Simulation summary

r2SCAN run on Co1 Fe2 Lu1 [R-3m] finished: V/N = 14.8 Å3/atom
r2SCAN+rVV10 run on B2 Cl9 Li3 [C2] finished: formation energy per atom = -1.50 eV atom⁻¹
r2SCAN+D4 run on GaGeBr5 [P-1] finished: theoretical band-gap energy = 3.39 eV
r2SCAN run on Co1 Ga1 Y1 [Pnma] finished: density = 6.62 g cm⁻³, formation energy ΔE_cp relative to the most competing phases = 52 meV/atom, cohesive energy E_c = 4.35 eV atom⁻¹, DOS at the Fermi level = 0.59 per eV per atom
r2SCAN run on Li5Mg3MoO8F [P31m] finished: V/N = 9.0 Å3/atom
r2SCAN run on Ir4 La1 Pb1 [F-43m] finished: net spin moment = 0.00 μ_B/atom
r2SCAN run on Al2 Mn3 Ta1 [I4/mmm] finished: density = 7.61 g cm⁻³, formation energy ΔE_cp relative to the most competing phases = 21 meV/atom, cohesive energy E_c = 4.39 eV atom⁻¹, DOS at the Fermi level = 0.37 per eV per atom
r2SCAN run on LaTaO4 (lanthanum tantalate) [I4_1/amd] finished: modulus of rigidity = 36 GPa, Young modulus = 98 GPa
r2SCAN run on B1 Cr1 Ni1 [Cmcm] finished: V/N = 9.3 Å3/atom
PBE run on YOs2IrB2 [Cmmm] finished: modulus of rigidity = 126 GPa, Young modulus = 324 GPa
r2SCAN run on La2O2Te (lanthanum oxytelluride) [P-3m1] finished: density = 6.41 g cm⁻³, formation energy ΔE_cp relative to the most competing phases = 111 meV/atom, cohesive energy E_c = 6.35 eV atom⁻¹
r2SCANh run on BaTiO3 (barium titanate) [Amm2] finished: formation energy per atom = -3.43 eV atom⁻¹ [measured: BaTiO3 (tetragonal, P4mm): formation enthalpy -1641 kJ/mol, or -3.402 eV/atom]
r2SCAN run on Lu2O2(CN2) [P-3m1] finished: density = 7.65 g cm⁻³, formation energy ΔE_cp relative to the most competing phases = -46 meV/atom, cohesive energy E_c = 6.87 eV atom⁻¹
r2SCAN run on LiBPO4F [Cc] finished: formation energy per atom = -2.62 eV atom⁻¹
HSE06 run on AlCr(BO3)2 [R-3] finished: formation energy per atom = -2.64 eV atom⁻¹
PBE run on double perovskite Tl2NiMnO6 finished: net spin moment = 0.00 μ_B/atom
r2SCAN run on Ac2 Ba1 O4 [P6_3/mmc] finished: density = 8.02 g cm⁻³, formation energy ΔE_cp relative to the most competing phases = 32 meV/atom, cohesive energy E_c = 6.24 eV atom⁻¹
r2SCAN+rVV10 run on Ca5 Sb3 [P6_3/mcm] finished: formation energy per atom = -1.19 eV atom⁻¹
PBE run on Ir7 Lu1 [Fm-3m] finished: compression modulus = 285 GPa
r2SCAN+rVV10 run on RbNi4O6 [R-3m] finished: theoretical band-gap energy = 0.00 eV
r2SCAN+rVV10 run on O5 Te1 Tl4 [P-1] finished: theoretical band-gap energy = 1.46 eV
r2SCAN run on Cr3 In1 O8 Zn2 [C2] finished: V/N = 10.9 Å3/atom
HSE06 run on Cs2TeO4 (cesium tellurate) [Pnma] finished: theoretical band-gap energy = 4.92 eV
r2SCAN+rVV10 run on Br4 Pd1 Pt1 [R-3] finished: density = 5.70 g cm⁻³, formation energy ΔE_cp relative to the most competing phases = 72 meV/atom, cohesive energy E_c = 3.02 eV atom⁻¹